- monoclinic Ga₄O₅F₂ [C2/m]: r2SCAN+rVV10 formation energy -2.28 eV per atom